Formula  Symmetry  Case  Method  Remark  Result  observed
Sc₂Ga₂SiO₈  C2/m, No. 12  -  MACE-MPA-0 (machine-learned potential)  -  volume per atom 11.9 A^3/atom  -
Ge₂Bi₂Te₅  Cm, No. 8  +3% biaxial strain parallel to (010)  PET-OMAD-S (machine-learned potential)  -  volume per atom 33.1 A^3/atom  -
SnSi3Ge4  Cm  Cm order with 33% unlike pairs  HSE06 hybrid DFT  -  calculated band gap E_g 0.59 eV  -
SrPbPI  Pmm2, No. 25  cell parameters taken from BaPbPI  PBE0  -  calculated min. direct gap 2.294 eV  -
tin(IV) oxide  P3₂21, No. 154  -  DFT (PBEsol)  -  static dielectric constant κ 8.5  SnO2 (cassiterite, P42/mnm): static permittivity 14 (natural mineral grains)
InSn₃  Fm3̄m, No. 225  +0.8% axial strain in the [111] direction  DFT (PBEsol)  -  volume per atom 26.4 A^3/atom  -
2H-stannic sulfide  P3̄m1, No. 164  -  r²SCAN+rVV10  -  volume per atom 23.0 A^3/atom  -
Co₆ZnGeC₂  P4/mmm, No. 123  -  MACE-MPA-0 (machine-learned potential)  -  lowest q = 0 optical phonon frequency ν_opt (minus sign if imaginary) 84.33 cm⁻¹  -
Sn₃Ge₃As₈  R3̄m, No. 166  -  r2SCAN meta-GGA  -  volume per atom 24.6 A^3/atom  -
BaPbZr₂O₆  P4/mmm, No. 123  -  HSE06@PBE  -  calculated band gap E_g 4.63 eV  -
Al₄PAs₃  P4̄3m, No. 215  -2% axial strain in the [001] direction  DFT (PBEsol)  doubtful  static dielectric constant κ 11.2  -
Mg₃CTe  Pm3̄m, No. 221  +1.2% biaxial strain parallel to (001)  SevenNet-l3i5 (machine-learned potential)  -  volume per atom 18.5 A^3/atom  -